Computed values

Pt3Cu2 (space group R-3m) (at 16 GPa) was studied in HSEsol, where its calculated band gap equals 0.0 eV.
Within SCAN, HgGeS (space group P3m1) (biaxially strained by -1.2% in the (0001) plane) is found to have a calculated band gap of 0.9 eV.
Measurements on unstrained HfO2 (monoclinic, P21/c) find a band gap of 5.7 eV. cotunnite hafnium oxide (-1% uniaxial strain parallel to [010]) was studied in r2SCAN, where its calculated band gap equals 3.9 eV.
Within mBEEF, AlCuCOCl₄ (space group P1̄) (+1% uniaxial strain parallel to [100]) (remark: doubtful: the cell may not be fully relaxed) is found to have a calculated band gap of 4.1 eV.
NaFeI4 (space group I-4) was studied in PBEsol, where its calculated band gap equals 0.8 eV.
Within HSEsol+SOC, AlCuRh₂ (space group Fm3̄m) is found to have a calculated band gap of 0.0 eV.
RbSnInCl6 (space group P312) was studied in GW (G₀W₀@r2SCAN), where its calculated band gap equals 5.0 eV.
Within vdW-DF-cx, MoMgSe₄ (space group C2/c) is found to have a calculated band gap of 0.0 eV.
AlYCO (space group P6₃mc) was studied in HSE12s, where its calculated band gap equals 2.2 eV.
Ge₃C (space group R3̄m) (biaxially strained by +0.8% in the (0001) plane) was studied in LDA, where its calculated band gap equals 0.0 eV.
Within r2SCAN, ZnErAsO (space group R3̄m) (fixed LaZnAsO cell) is found to have a calculated band gap of 0.0 eV.
TiMo₂S₃Se₃ (space group R3) (fixed Zr₂TiS₃Se₃ cell) was studied in rVV10, where its calculated band gap equals 0.0 eV.
Sn₆Si₃Ge (space group R3m) was studied in HSE06, where its calculated band gap equals 0.2 eV.
Within HISS, Cd2HgMgTe4 (space group Pmm2) is found to have a calculated band gap of 1.8 eV.
Zr3SSe5 (space group P31m) was studied in evGW0@PBEsol, where its calculated band gap equals 1.3 eV.
Within PBEsol, RhAgSe₂ (space group R3m) (fixed KRhSe₂ cell) is found to have a calculated band gap of 0.0 eV.
Within LDA, Rh3P3I4Cl2 (space group Cm) (remark: doubtful: the gap is so narrow that the bands may be crossed or inverted) is found to have a calculated band gap of 0.1 eV.
In₃AuP₂Te₂ (space group P4̄m2) was studied in HSE06, where its calculated band gap equals 0.2 eV.
When unstrained SiC (α, P63mc) is measured, the band gap is 3.0 eV (300 K). Within mBJ, 27R-silicon carbide (space group R3m) (-3% uniaxial strain parallel to [11̄00]) is found to have a calculated band gap of 2.5 eV.
Within PBEsol, Hg₃ZnSSe₂Te (space group Pmm2) is found to have a calculated band gap of 0.0 eV.
Within HSE12, CuNb₂ (space group I4/mcm) is found to have a calculated band gap of 0.0 eV.
NiLa₂O₂ (space group I4/mmm) was studied in PBEsol, where its calculated band gap equals 0.2 eV.
InRbSe (space group Cmcm) was studied in BEEF-vdW, where its calculated band gap equals 0.0 eV.
KTe (dipotassium ditelluride) (space group Pbam) (biaxially strained by -1.6% in the (001) plane) was studied in DD-PBE0, where its calculated band gap equals 1.7 eV.
Within r2SCAN, Ga₆N₅As (space group P31m) is found to have a calculated band gap of 1.4 eV.
Measurements on unstrained SnO2 (rutile, P42/mnm) find a band gap of 3.7 eV. rutile tin dioxide (space group P4₂/mnm) (sheared by +2.4% between the [001] and [110] axes) was studied in r2SCAN+D3(BJ), where its calculated band gap equals 1.8 eV.
WMoOF₈ (space group Cm) was studied in HISS (remark: doubtful: the cells may be in different spin or electronic states, so their differences needn't come from the stated change), where its calculated band gap equals 2.8 eV.
Sn₄AuCo (space group P4/mmm) was studied in HISS, where its calculated band gap equals 0.0 eV.
GaZn₃Zr₂ (space group Pmm2) was studied in HSE06, where its calculated band gap equals 0.0 eV.
YScInN3 (space group Imm2) was studied in r2SCAN, where its calculated band gap equals 1.6 eV.
Within HSE06, AuNbZr₂ (space group P4/mmm) is found to have a calculated band gap of 0.0 eV.
Within HSEsol, ZnCuAuHf (space group F4̄3m) is found to have a calculated band gap of 0.0 eV.